With HSE06@PBE, we obtain for cesium peroxide (CsO) (Immm) a calculated minimum direct band gap of 3.509 eV.
With r2SCAN0+SOC, we obtain for BiOSbSr₄ (I4mm) a calculated minimum direct band gap of 2.163 eV.
With MS2, we obtain for AsLi₂Rb (R-3m) a calculated minimum direct band gap of 0.780 eV.
Calculations on Ca4HgO5 (I4/m) (on the lattice of Cd4HgO5) with HSE yield a calculated minimum direct band gap of 3.335 eV.